Simulation summary

formula; space group; method; ρ_a(300 K) [micro-ohm cm]; electrical resistivity along the c axis at 300 K [micro-ohm cm]
HgSb2; #164; PBEsol with spin–orbit coupling; 24; 21